First-principles data

Task: estimate the GGA-PBEsol result for the (1 1 0) surface of TaV₂Ru in F-43m, no. 216 (thickness t = 8.6 Å).
Answer: E_vac − E_F 4.7 eV